crystal	symmetry	system	functional	remark	result
wurtzite GaN	P63mc	F on N's site next to Li on Ga's site, charge 0, atom: Li with 3 N at 1.96 to 1.98 Å and 1 F at 2.23 Å, part of the defect	PBEsol ΔSCF on r²SCAN geometries	such values missed their lab check, which had only other elements	Li 1s core-level binding energy shift relative to substitutional Li on the Ga site in charge state -2 1.41 eV
clean Cu(111) surface	-	surface Cu atom (bonded to 9 Cu, and to O of the adsorbate; 0.1 Å above the adsorbate-free surface's top heavy atom) beside intact adsorbed tBuOH, areal coverage of 1.14 per square nanometer	RPBE ΔSCF on r²SCAN+rVV10 geometries	its lab check passed, but had no case like this	Cu 2p3/2 core-level binding energy relative to EF (calibrated against one experimental peak) 932.43 eV; ΔBE(Cu 2p3/2) vs. the substrate peak -0.38 eV
aqueous reaction H2O2 + Si(OH)3(Si(OH)3) → H2O + Si(OH)3(OSi(OH)3)	-	1 M undissociated species in pure water, implicit solvent only	DLPNO-CCSD(T)/CBS//B3LYP-D4 plus ωB97M-V/SMD solvation	checked against only a few measurements	free energy of reaction ΔGr (T = 25 °C) -601.1 kJ mol⁻¹
ZnTe (F-43m) with N on 1.56% of the Te sites (2.8×10²⁰ cm⁻³)	-	periodic array of neutral dopants, at the undoped r2SCAN+rVV10 lattice, no spin-orbit coupling	TASK on r²SCAN geometries	not checked against measurements	conduction band energy at the L point with respect to the CBM in the pristine host 0.262 eV